Crystal, System, Theory, Remark, Result
"bare, unpassivated (110) RuAl", "Hf atom (bonded to 4 I, and to 2 Ru and 2 Al of the surface) of intact adsorbed HfI4, surface coverage 1.00 nm⁻²", r2SCAN+rVV10, "partly dissociated, with a bond stretched by over 18%", minimum bond distance r_min(Hf–I) 2.96 angstrom; maximum Hf–I bond length 3.28 angstrom; Hf–Ru bond length to the surface 2.52 angstrom; Hf–Al bond length to the surface 2.97 angstrom; vertical position with respect to the top non-H surface atom prior to adsorption 2.1 angstrom
bare α-Al2O3(0001), "Hf atom (bonded to 4 I, and to 3 O of the surface) of intact adsorbed HfI4, coverage 0.73 per nm²", r2SCAN+rVV10, "at best metastable, as a reacted form is lower", minimum bond distance r_min(Hf–I) 2.89 angstrom; maximum Hf–I bond length 3.01 angstrom; smallest r(Hf–O) to a substrate atom 2.08 angstrom; longest Hf–O(surf) bond length 2.25 angstrom; vertical position with respect to the top non-H surface atom prior to adsorption 1.6 angstrom
α-cristobalite SiO2(101) with 4.9 single silanols per nm², "Hf atom (in HfI3; bonded to 3 I, and to 2 O of the surface) of the adsorbed product of the step O-H* + HfI4 → O-HfI3* + HI, coverage 0.61 per nm²", r2SCAN+rVV10, the product may have lower forms, minimum bond distance r_min(Hf–I) 2.71 angstrom; maximum Hf–I bond length 2.77 angstrom; smallest r(Hf–O) to a substrate atom 1.91 angstrom; longest Hf–O(surf) bond length 2.35 angstrom; vertical position with respect to the top non-H surface atom prior to adsorption 1.2 angstrom
"O-terminated TiN(111) (1 ML of O on the sites of the next N layer, with H on one third of the O atoms)", "Hf atom (bonded to 4 I, and to O of the surface) of intact adsorbed HfI4, surface coverage 1.08 nm⁻²", r2SCAN+rVV10, an idealized termination, minimum bond distance r_min(Hf–I) 2.75 angstrom; maximum Hf–I bond length 2.83 angstrom; Hf–O bond length to the surface 2.02 angstrom; vertical position with respect to the top non-H surface atom prior to adsorption 2.2 angstrom